First-principles data

monoclinic ZrO2 (space group P21/c, no. 14), Bi-on-Zr substitution; r2SCAN with HSE06 band edges (remark: further charges may be stable); ZPL position for electron capture by a center of charge +1 3.20 eV; reorganisation energy λ for electron capture by a centre of charge +1 0.95 eV; avg. phonon energy (e⁻ capture at q = +1) 76 meV; lower limit on the Huang–Rhys factor for electron capture by a center of charge +1 12.4; configuration-coordinate crossing-point barrier for electron capture by the +1 charge state 1.34 eV; luminescence band maximum for radiative capture of an electron by the defect with charge +1 2.26 eV
orthorhombic Mo-Pt compound MoPt2 (space group Immm, no. 71), neutral vacancy on the Pt sublattice, Pt-rich; r2SCAN; unrelaxed formation energy E_f 2.59 eV; net magnetic moment change Δμ 0.0 Bohr magnetons
andalusite-type Al2GeO5 (121) surface, top layer Al (out of AlO), then 2 O (out of Al2Ge2O7), Al, O, Al2Ge2O5 (out of Al2Ge2O7), O (out of AlO) and O; r2SCAN; energy of occupied surface states above the valence band maximum 0.90 eV; energy of the lowest unoccupied surface state below the CBM 0.13 eV; isotropic part of the surface stress tensor (positive for tension) -0.1 N/m
hexagonal scandium phosphide (Sc7P3) (space group P63mc, no. 186), (10-11) facet, top layer Sc, then 2 Sc and Sc2P2; r2SCAN; WF 3.0 eV
cubic vanadium telluride (V3Te) (space group Pm-3n, no. 223), (100) facet, top layer a half layer of V, then V2Te; r2SCAN; isotropic part of the surface stress tensor (positive for tension) 1.6 N/m
CoNbO4 (space group C2/m), (010) surface, ending in CoNbO4 over CoNbO4; r2SCAN+U; surface energy 1.3 J/m^2
Si, diffusion of interstitial Cu, 1+ charge state; RPA+ on r2SCAN's orbitals; E_m (3D) 0.12 eV
tetragonal SiO2 (space group I-42d, no. 122), Al-on-Si substitution; r2SCAN with HSE06 band edges (remark: further charges may be stable); no. of unpaired electrons for defect charge 0 1; no. of unpaired electrons for defect charge -1 0.00
trigonal Ho2CF2 (0001) surface (space group P-3m1, no. 164), top layer F, then Ho; r2SCAN; outward shift δz of outer F atoms with respect to mid-slab 0.01 Å
HfZrO4 (space group Pc), Al on Zr's site next to interstitial H, an ordered alloy; HSE06; (0/+) level relative to the valence band maximum 0.49 eV; (0/+) level's depth below the conduction band minimum 5.09 eV; (2-/0) level relative to the valence band maximum 4.42 eV; (2-/0) level's depth below the conduction band minimum 1.17 eV
orthorhombic SnLa2O2S3 (010) surface (space group Pnma, no. 62), top layer a half layer of SnS, then S; r2SCAN; surface energy 0.7 J/m^2
brannerite-type V2MnO6 (10-1) surface (space group C2/m, no. 12), top layer O, then O and VO, from the bulk band edges; HSE06; EA 4.7 eV
cubic cadmium zinc telluride (CdZn3Te4) (space group P-43m, no. 215), antisite Cd on the Zn sublattice, in the growth that favours it most; r2SCAN+rVV10 with HSE06 band edges; defect formation energy at the valence band maximum (q = 0) 0.02 eV
LaInxSc1−xO3 (x = 0.125) (space group Pnma, no. 62), random solid solution; r2SCAN; ΔE_f -3.7 eV atom⁻¹
tetragonal Pr-Ni-Ga compound Pr2NiGa12 (space group P4/nbm, no. 125), neutral vacancy on the Ni sublattice, Ni-rich; r2SCAN; formation enthalpy 1.7 eV
rhombohedral cadmium zinc selenide (CdZn4Se5) (space group R3m, no. 160), antisite Se on the Cd sublattice; HSE06; (+/2+) level relative to the valence band maximum 0.17 eV; (+/2+) level's depth below the conduction band minimum 1.73 eV; (0/+) level relative to the valence band maximum 0.38 eV; (0/+) level's depth below the conduction band minimum 1.53 eV; (2-/0) level relative to the valence band maximum 1.63 eV; (2-/0) level's depth below the conduction band minimum 0.27 eV
trigonal TiScSbO6 (space group P-31c, no. 163), interstitial H; r2SCAN with HSE06 band edges (remark: further charges may be stable); (0/+) level relative to the valence band maximum 3.71 eV; (0/+) level's depth below the conduction band minimum 0.72 eV
monoclinic TiSe2O6 (space group P21/c, no. 14), vanadium-on-Ti substitution, in the growth that favours it most; r2SCAN with HSE06 band edges; defect formation energy at the valence band maximum (q = +1) -1.77 eV; defect formation energy at the valence band maximum (q = 0) 0.17 eV; defect formation energy at the valence band maximum (q = -1) 2.98 eV
trigonal strontium magnesium cobalt fluoride (SrMgCoF6) (space group P-31c, no. 163), (10-11) facet, top layer F (out of SrF2), then Co and F, from the bulk band edges; HSE06; EA 1.9 eV
gallium arsenide (GaAs), S-on-As substitution complexed with interstitial H; HSE06 (remark: shallow levels aren't counted); highest charge state in which the defect is stable 2 e; lowest stable net charge 0 e
SnxY1−xTe (x = 0.733) (space group Fm-3m, no. 225), random solid solution; HSE06 (remark: The cell didn't keep the structure that is given, since its atoms moved up to 1.8 Å from their sites and it was strained by 9%, so its values are those of a distorted form); calculated energy band gap 0.5 eV
Ca3GeN3 (space group R-3), (01-12) surface, ending in Ca over N, from the bulk band edges; r2SCAN; EA 2.2 eV
AgCuZnSnS4 (space group I-42m, no. 121), random solid solution; HSE06; calculated energy band gap 1.1 eV [lab value: undoped AgCuZnSnS4 (phase not stated): band gap = 1.4 eV]
monoclinic HfO2, Ca-on-Hf substitution complexed with a N-on-O substitution; HSE06; (2+/3+) level relative to the valence band maximum 0.89 eV; (2+/3+) level's depth below the conduction band minimum 4.80 eV; (+/2+) level relative to the valence band maximum 1.73 eV; (+/2+) level's depth below the conduction band minimum 3.96 eV; (0/+) level relative to the valence band maximum 2.04 eV; (0/+) level's depth below the conduction band minimum 3.65 eV